Simulation summary

A (010) slab of In1 Mo1 O4 (Cmmm, No. 65) (6.8 Å film) was studied in DFT (r2SCAN), where its net spin moment equals 0.2 μB per atom. Within DFT (r2SCAN), Ge_Sb in a sheet of Sb1 Sc1 Se3 (1 in 4) is found to have a substitution energy of 0.5 eV. A (100) slab of Si1 W1 (P4/nmm, No. 129) (11.0 Å film) was studied in mBEEF (remark: doubtful: it includes the strain energy of another functional's geometry), where its E_surf equals 3.2 J m-2. ordered Ta0.5Nb1.5Ru (Amm2, No. 38) was studied in DFT (LDA), where its alloy formation enthalpy from the I4/mmm parent compounds Ta2Ru and Nb2Ru equals -0.980 meV atom⁻¹.